DFT results

| crystal | system | functional | remark | segregation energy from a substitutional site in bulk NiAl (negative if bound) [eV] |
|---|---|---|---|---|
| Si substituting for Al at the Σ9 (221)[1-10] symmetric tilt grain boundary in CsCl-type NiAl | substituting on the most open Al site, one solute atom per 0.74 nm² | r2SCAN | not checked against measurements | -0.12 |